Ni2Rh2O5 (space group #12) was studied in r2SCAN+U, where its density equals 7.04 g/cm³ and its formation energy with respect to competing phases equals 93 meV atom⁻¹.